First-principles data

Crystal; Space group; Case; Theory; Remark; Electronic DOS in a window of about ±0.4 eV centered on the Fermi energy [states/eV per atom]
rhombohedral La₈AsSe₄S₃; No. 166; -; v2-sregTM; -; 0.511
tetragonal Ba₇Bi₃O₂; No. 139; neutral boron in an interstitial position (Bᵢ), 24-atom cell; r²SCAN; doubtful: the average over energy may be far from the value at the Fermi level itself, and can even change the other way; 0.281
monoclinic Ti₄TaAl₅; No. 10; neutral antisite tantalum on the titanium sublattice (Ta_Ti) (next to 8 Al and 4 Ti), 30-atom cell; HSE; -; 0.493
tetragonal TaIr₄Al₅; No. 123; indium substitutional on aluminum (In_Al) (site 2 of 3), 1 in 20; GGA-PBEsol; -; 0.278
cubic V₃Co; No. 223; iron substitutional on vanadium (Fe_V), 1 in 24; r2SCAN+rVV10; doubtful: the average over energy may be far from the value at the Fermi level itself, and can even change the other way; 1.002
tetragonal Sc₂HfRu₃; No. 123; neutral hydrogen in an interstitial position (Hᵢ), 24-atom cell; GGA-PBEsol; -; 0.600
Mo2Fe; Fmmm; -; r²SCAN; doubtful: the cells may differ in a second way, such as a distortion that only some of them made, so their differences needn't come from the stated change; 0.967
tetragonal Ti₄Ru₅Si; No. 123; neutral antisite silicon on the ruthenium sublattice (Si_Ru) (site 3 of 3), 40-atom cell; vdW-DF-cx; -; 0.395
orthorhombic TiTaW₄; No. 65; -; r²SCAN; -; 0.690
tetragonal Ti₅Te₄; No. 87; -; r²SCAN; -; 0.764
rutile WO₂; No. 136; -; vdW-DF-cx; -; 0.314
cubic Ir₇Al; No. 225; neutral aluminum vacancy defect (Vac_Al), 32-atom cell; GGA-PBEsol; doubtful; 0.809